DFT results

Q: What does harmonic transition-state theory on rev-vdW-DF2 give for the reaction AlH* → Al* + H* on Al/Cu-terminated η2-CuAl(001) (axes b < c < a) (remark: this method missed its lab check on barriers)?
A: The log10 k_f(200 °C) in s⁻¹ is 6.7, the log10 k_f(300 °C) in s⁻¹ is 7.8, the log10 k_f(400 °C) in s⁻¹ is 8.6 and the log10 k_b (s⁻¹ per site, unit coverages) at 300 °C is 9.2.

Q: What does r²SCAN+rVV10 give for a C atom (in CHCuO2; bonded to H, 2 O and Cu) of the adsorbed product of the step O-Cu(hfac)* + HCOOH → O-Cu(O2CH)* + Hhfac (earlier: Cu(hfac)2 binds at O-H and loses hfac as Hhfac) on low-cristobalite SiO2 (101) facet terminated by single silanols at 4.9/nm² (coverage 0.61 × 10¹⁴ cm⁻²) (remark: the product may have lower forms)?
A: The C-H bond distance is 1.09 angstrom, the shortest C–O bond length is 1.26 angstrom, the largest bonded C–O distance is 1.27 angstrom, the C-Cu bond distance is 2.30 angstrom and the height h above the top non-H atom of the adsorbate-free slab is 2.1 angstrom.